zircon-type ZrSiO₄, Zr vacancy complexed with the H interstitial, charge state -3
functional: r²SCAN
remark: such values missed their lab check, which had only other elements
initial-state Zr 3d core-level binding energy shift relative to the pristine crystal for an atom 3.2 Å from the defect center: -0.86 eV
initial-state Zr 3d core-level binding energy shift relative to the pristine crystal for an atom 4.1 Å from the defect center: -1.25 eV